DFT-r2SCAN run on ordered MoSe1.5Te0.5, freestanding sheet finished: a = 3.378 Å, b-axis lattice constant = 5.841 Å, z_max − z_min of the atomic positions = 3.520 Å